[HISS] Cu6La2Sr, slab model of the (10-10) surface, ~13 Å thick ({11-20} of the parent hexagonal lattice), outermost Cu replaced by Ag: calculated band gap = 0.0 eV
[vdW-DF3-opt2] AlPSe3 in R3, 2D form, 1 layer thick (remark: doubtful): ionization potential = 4.8 eV
[HSE06] Fe3AlGe in R-3m, (10-11) surface, 8.4 Å film: density of states within about 0.2 eV of the Fermi level = 0.416 states/eV per atom, spin polarisation near the Fermi level = 0.07 %, largest spin moment on one atom = 2.838 μB
[HSE06] Pd in R-3m, (0001) surface, 6.8 Å film: calculated band gap = 0.0 eV [experiment: bulk Pd (phase not stated): band gap = 0 eV (a metal, no gap)]
[HSE06] SZr3 in Cmcm, (010)-oriented surface, 5.0 Å thick: calculated band gap = 0.0 eV
[LDA] ordered MgS0.5Se0.5 in Pmmn, (100)-oriented surface, 7.5 Å thick: electron affinity = 4.1 eV
[MS0] IrMg6Pd2 in P-3m1: density of states within about 0.4 eV of the Fermi level = 0.337 states/eV per atom
[HSE06] SeZn in P42/mnm: calculated band gap = 2.6 eV [experiment: SeZn (F-43m): band gap = 2.7 eV (bulk)]
[r²SCAN+rVV10] Al7Sr3Zn2 in C2/m, Va_Al^{0} center (7-fold site), 36 atoms/cell: density of states within about 0.4 eV of the Fermi level = 0.364 states/eV per atom
[HSE06] InNOZn in Pmc21 (remark: doubtful: it includes the strain energy of another functional's geometry): energy of formation = -0.7 eV per atom
[HSE06] Cu2F8Zr in I422, (101)-oriented surface, 14.1 Å thick: electron affinity = 5.7 eV
[r²SCAN] AlO3V in P21/m, (100)-oriented surface, 9.8 Å thick (remark: not the ground state): surface energy = 1.6 J/m²
[PET-MAD-S 1.6 (machine-learned potential)] F6Na2Th in P-31m, (11-20)-oriented surface, 8.4 Å thick: surface energy = 0.6 J/m²
[r²SCAN+rVV10] HfSe6TaZr in R3 (remark: doubtful: it includes the strain energy of another functional's geometry): energy of formation = -1.3 eV per atom
[PET-OMat-S (machine-learned potential)] CsCl-type PdSc, Cd_Pd center, sublattice concentration 1/16: substitution energy = 1.4 eV
[r²SCAN] ordered HfS1.5Se0.5, P_Se center in a sheet, sublattice concentration 1/6: lattice constant a = 7.305 Å, height between the outermost atoms = 3.243 Å, mean distance from the doped site to its 3 nearest neighbours = 2.522 Å, change in area per atom = -0.835 %
[r²SCAN] Cd3Se4Te4Zn5 in Cm: lattice constant a = 7.404 Å, lattice constant b = 4.275 Å, lattice constant c = 28.33 Å
[LDA] C2CdCoO6 in R-3 (remark: doubtful): calculated widest gap near the Fermi level = 1.114 eV
[r²SCAN] BaCaLa2Rh in P2/m: lattice constant a = 5.639 Å, lattice constant b = 5.638 Å, lattice constant c = 6.074 Å
[r²SCAN] Hf4InTe8 in R-3m, Va_In^{0} center, 52-atom supercell, referenced to the pure elements: defect formation energy = -0.3 eV
[PBEsol] Fr2Pd3Te4 in Fmmm: volume = 33 Å³ per atom
[TASK] La5Ru2Zn in Fmmm: density of states within about 0.4 eV of the Fermi level = 0.838 states/eV per atom
[HSE06] As3Ga5NP in Imm2, C_N center, sublattice concentration 1/5 (remark: doubtful: it includes the strain energy of another functional's geometry): substitution energy = 2.2 eV
[PBEsol+DMFT] Mg3MnN3 in P3: largest lasting moment of a d shell in the paramagnet = 2.129 μB, largest instantaneous moment of a d shell = 2.548 μB
[r²SCAN] AsBiSc2Zr2 in I4mm, Zr_Bi^{0} center, 30 atoms/cell: density of states within about 0.4 eV of the Fermi level = 0.842 states/eV per atom
[PBEsol] CsCu4Se3 in P4/mmm, Va_Cs^{0} center, 32 atoms/cell: density of states within about 0.4 eV of the Fermi level = 0.552 states/eV per atom
[SevenNet-0 (machine-learned potential)] Pd2AuSn in P4/mmm, Cd substituting for Sn, 1 in 8 (remark: doubtful: it relaxed to a cell whose proportions differ from the given one's by over 8%): substitution energy = 0.2 eV
[PBEsol+U] delafossite CuO2Y in R-3m, Si_O center, sublattice concentration 1/14: net spin moment of the cell = 2 μB, largest spin moment on one atom = 0.937 μB
[r²SCAN] Mo2NiW3 in Amm2: lattice constant a = 4.360 Å, lattice constant b = 3.230 Å, lattice constant c = 12.80 Å, density = 14.78 g/cm³, mean distance to the nearest neighbour = 2.634 Å, shortest distance between two atoms = 2.619 Å
[optB88-vdW] Ca2Pd6Sb3 in P-62m, (10-10)-oriented surface, 13.2 Å thick: density of states within about 0.2 eV of the Fermi level = 0.444 states/eV per atom
[BEEF-vdW] HfNbPd in P4/nmm, (100)-oriented surface, 6.8 Å thick: density of states within about 0.2 eV of the Fermi level = 1.058 states/eV per atom
[HSE12] Al4Au2SiY in P4/nmm, Cu_Au center (5-fold site), sublattice concentration 1/8: density of states within about 0.4 eV of the Fermi level = 0.169 states/eV per atom